Crystal	Space group	Case	Theory	Reduction potential vs. Al [V]	Al capacity of the first reduction step [mAh/g]
D03 Ta3W	Fm-3m, cubic	metal: Al	DFT-r2SCAN	0.29	55
alpha-SrSiO3	C2/c, monoclinic	metal: Al	DFT-r2SCAN	0.41	327
chernovite-(Y) (YAsO4)	-	metal: Al	DFT-HSE06	1.55	588